Calculated properties

Formula, Case, Functional, Remark, Result
clean Co(0001) surface, "reaction [C2H5O]* + HfCl4 → Cl* + [C2H5O]HfCl3 at a full inhibitor layer of ethanol (bound by EtOH → C2H5O* + ½ H2; 5.4 per nm²), 1.47 nm² cell, gas at 10 Pa", transition-state theory on r2SCAN+rVV10, "not checked against measurements; a lower path may exist; from a constrained structure, not a true saddle; the top may be a constrained point on the way into the layer; with estimated vibrations", "log10 of the net rate per site in s⁻¹, ignoring competing reactions (150 °C) -6.3; log10 of the net rate per site in s⁻¹, ignoring competing reactions (250 °C) -5.0; log10 of the net rate per site in s⁻¹, ignoring competing reactions (350 °C) -4.1"
amorphous Al2O3 with 7.2 OH per nm², "reaction O-H* + WCl5 → O-WCl4* + HCl at a full inhibitor layer of acetylacetone (enol) (bound by Hacac + OH* → C5H7O2* + H2O; 3.6 per nm²), less one molecule per cell,, 1.11 nm² cell, gas at 10 Pa", transition-state theory on HSE06-D3(BJ)//r2SCAN+rVV10, "not checked against measurements; a product has no bond to the surface, and might desorb; a surface atom is drawn up, over an unknown barrier; from a constrained structure, not a true saddle; one patch of a glass that a learned potential made; the slab has a lower form; the top may be a constrained point on the way into the layer; with estimated vibrations", "log10 of the net rate per site in s⁻¹, ignoring competing reactions (250 °C) 3.7; log10 of the net rate per site in s⁻¹, ignoring competing reactions (400 °C) 2.7; log10 of the net rate per site in s⁻¹, ignoring competing reactions (550 °C) 2.1"
non-crystalline Si3N4 with 4.3 surface NH2 and 4.3 surface NH per square nanometer, "reaction N-H* + Si3H8 → N-SiH(SiH3)2* + H2, 1.16 nm² cell, gas at 10 Pa", transition-state theory on ωB97M-V//r2SCAN+rVV10, r2SCAN+rVV10 missed its lab check on sticking probabilities; a higher saddle may lie on the way; a lower path may exist; its edge-sharing tetrahedra may be unusually reactive; one patch of a glass that a learned potential made; the slab has a lower form; with estimated vibrations, "log10 of the net rate per site in s⁻¹, ignoring competing reactions (150 °C) -12.9; log10 of the net rate per site in s⁻¹, ignoring competing reactions (250 °C) -10.8; log10 of the net rate per site in s⁻¹, ignoring competing reactions (350 °C) -9.4; log10 of the net rate per site in s⁻¹, ignoring competing reactions (450 °C) -8.3"
clean Cu(111) surface, "reaction C4H4N* + H2O → pyrrole + OH* at a full inhibitor layer of pyrrole (bound by pyrrole → C4H4N* + ½ H2; 4.0 per nm²), 1.48 nm² cell, gas at 10 Pa", transition-state theory on optB88-vdW//r2SCAN+rVV10, r2SCAN+rVV10 missed its lab check on layers' densities and losses; includes a rearrangement of the surface; other bonds change too; the loss may only thin the layer, "log10 of the net rate per site in s⁻¹, ignoring competing reactions (150 °C) -1.0; log10 of the net rate per site in s⁻¹, ignoring competing reactions (250 °C) 0.3; log10 of the net rate per site in s⁻¹, ignoring competing reactions (350 °C) 1.2; log10 of the net rate per site in s⁻¹, ignoring competing reactions (450 °C) 1.7"
clean Ru(0001) surface, "reaction [C4H9S]* + Ru(EtCp)(NC4H4) → EtCp* + [C4H9S]Ru(NC4H4) (Ru(EtCp)(NC4H4) = (ethylcyclopentadienyl)(pyrrolyl)ruthenium) at a full inhibitor layer of butanethiol (bound by BuSH → C4H9S* + ½ H2; 5.7 per nm²), less one molecule per cell,, 1.57 nm² cell, gas at 10 Pa", transition-state theory on optB88-vdW//r2SCAN+rVV10, "not checked against measurements; an inhibitor lifts off the surface, over an unknown barrier; from a constrained structure, not a true saddle; includes a rearrangement of the surface; the final products' energy is unknown; the top may be a constrained point on the way into the layer; with estimated vibrations", "log10 of the net rate per site in s⁻¹, ignoring competing reactions (150 °C) -25.3; log10 of the net rate per site in s⁻¹, ignoring competing reactions (250 °C) -20.7; log10 of the net rate per site in s⁻¹, ignoring competing reactions (350 °C) -17.5"
a-HfO2 (6.7 OH/nm²), "reaction O-H* + Hf(MeCp)2Me(OMe) → O-Hf(MeCp)2(OMe)* + CH4 (Hf(MeCp)2Me(OMe) = methoxo(methyl)bis(methylcyclopentadienyl)hafnium) at a full inhibitor layer of butanethiol (bound by BuSH + OH* → C4H9S* + H2O; 3.3 per nm²), less one molecule per cell,, 1.19 nm² cell, gas at 10 Pa", transition-state theory on rev-vdW-DF2//r2SCAN+rVV10, not checked against measurements; one patch of a glass that a learned potential made; with estimated vibrations, "log10 of the net rate per site in s⁻¹, ignoring competing reactions (150 °C) -3.3; log10 of the net rate per site in s⁻¹, ignoring competing reactions (250 °C) -3.7; log10 of the net rate per site in s⁻¹, ignoring competing reactions (350 °C) -4.0"
clean W(110) surface, "reaction Ru(tmm)(CO)3 → C7H5O3Ru* + H* (by C-H scission; Ru(tmm)(CO)3 = tricarbonyl(trimethylenemethane)ruthenium) at a full inhibitor layer of trimethoxy(propyl)silane (bound by Si(nPr)(OMe)3 → SiC5H13O2* + CH2O* + ½ H2; 2.0 per nm²), less one molecule per cell,, 1.48 nm² cell, gas at 10 Pa", transition-state theory on rev-vdW-DF2//r2SCAN+rVV10, not checked against measurements; the reference layer relaxed to a lower form; with estimated vibrations, "log10 of the net rate per site in s⁻¹, ignoring competing reactions (150 °C) 4.2; log10 of the net rate per site in s⁻¹, ignoring competing reactions (250 °C) 4.2; log10 of the net rate per site in s⁻¹, ignoring competing reactions (350 °C) 4.1"
clean TiSi2(001) with the C54 structure, "reaction MoCl5 → MoCl4* + Cl* at a full inhibitor layer of acetylacetone (enol) (bound by Hacac → C5H7O2* + H*; 2.6 per nm²), 1.57 nm² cell, gas at 10 Pa", transition-state theory on r2SCAN+rVV10, "not checked against measurements; an unconfirmed saddle; each molecule is taken to wait as the bound ion; other bonds change too; the adsorbed precursor is ionized, so this holds only at about one per cell; the inhibitors move aside, over an unknown barrier; the product can fall back, so it assumes a further step that takes 1 s; the slab has a lower form; with estimated vibrations", "log10 of the net rate per site in s⁻¹, ignoring competing reactions (250 °C) -0.5; log10 of the net rate per site in s⁻¹, ignoring competing reactions (400 °C) -0.5; log10 of the net rate per site in s⁻¹, ignoring competing reactions (550 °C) -0.6"
methylated amorphous SiO2 with 2.8 Si-CH3/nm² and 1.4 OH/nm² (model of SiOCH), "reaction O-H* + Ru(dmpd)2 → O-Ru(dmpd)* + Hdmpd (Ru(dmpd)2 = bis(2,4-dimethylpentadienyl)ruthenium) at a full inhibitor layer of acetic acid (bound by AcOH + OH* → C2H3O2* + H2O; 0.7 per nm²), 1.45 nm² cell, gas at 10 Pa", transition-state theory on HSE06-D3(BJ)//r2SCAN+rVV10, "not checked against measurements; a higher saddle may lie on the way; from a constrained structure, not a true saddle; one patch of a glass that a learned potential made; the slab may have a lower form; the true top may be higher; with estimated vibrations", "log10 of the net rate per site in s⁻¹, ignoring competing reactions (150 °C) -25.1; log10 of the net rate per site in s⁻¹, ignoring competing reactions (250 °C) -20.5; log10 of the net rate per site in s⁻¹, ignoring competing reactions (350 °C) -17.3"
a-Ta2O5 (4.7 OH/nm²), "reaction O-[C4H12NSi]* + HfCl4 → O-HfCl3* + [C4H12NSi]Cl at a full inhibitor layer of bis(dimethylamino)dimethylsilane (bound by SiMe2(NMe2)2 + H* → SiC4H12N* + C2H7N; 3.1 per nm²), 1.27 nm² cell, gas at 10 Pa", transition-state theory on r2SCAN+rVV10, not checked against measurements; one patch of a glass that a learned potential made; the slab has a lower form; with estimated vibrations, "log10 of the net rate per site in s⁻¹, ignoring competing reactions (150 °C) -16.3; log10 of the net rate per site in s⁻¹, ignoring competing reactions (250 °C) -13.6; log10 of the net rate per site in s⁻¹, ignoring competing reactions (350 °C) -11.7"
bare TiN(100), "reaction Si(nPr)(OMe)3 → C6H15O3Si* + H* (by C-H scission, with the H going to the surface's N; Si(nPr)(OMe)3 = trimethoxy(propyl)silane), 1.16 nm² cell, gas at 10 Pa", transition-state theory on rev-vdW-DF2//r2SCAN+rVV10, "this method missed its lab check on sticking probabilities; crowded by its periodic images; the product can fall back, so it assumes a further step that takes 1 s; with estimated vibrations", "log10 of the net rate per site in s⁻¹, ignoring competing reactions (150 °C) -13.1; log10 of the net rate per site in s⁻¹, ignoring competing reactions (250 °C) -10.9; log10 of the net rate per site in s⁻¹, ignoring competing reactions (350 °C) -11.7; log10 of the net rate per site in s⁻¹, ignoring competing reactions (450 °C) -12.3"
clean Mo(110) surface, "reaction SiMe3(OMe) → SiMe3* + OMe* (SiMe3(OMe) = methoxytrimethylsilane), 1.12 nm² cell, gas at 10 Pa", transition-state theory on optB88-vdW//r2SCAN+rVV10, "r2SCAN+rVV10 missed its lab check on sticking probabilities; the product can fall back, so it assumes a further step that takes 1 s", "log10 of the net rate per site in s⁻¹, ignoring competing reactions (150 °C) 1.4; log10 of the net rate per site in s⁻¹, ignoring competing reactions (250 °C) 0.5; log10 of the net rate per site in s⁻¹, ignoring competing reactions (350 °C) -0.3; log10 of the net rate per site in s⁻¹, ignoring competing reactions (450 °C) -2.0"